## Pb<sub>3</sub>BiRhIr<sub>3</sub>O<sub>14</sub> [No. 166]
DFT-r2SCAN results
theoretical density: 10.62 g/cc
decomposition energy (negative if stable): -2 meV per atom
cohesive energy: 4.62 eV per atom
DOS at the Fermi level: 0.31 per eV per atom

## Cs<sub>4</sub>RbTh<sub>10</sub>Ga<sub>24</sub> [No. 25]
r²SCAN+rVV10 results
theoretical density: 6.79 g/cc
decomposition energy (negative if stable): 37 meV per atom
cohesive energy: 4.18 eV per atom
DOS at the Fermi level: 0.27 per eV per atom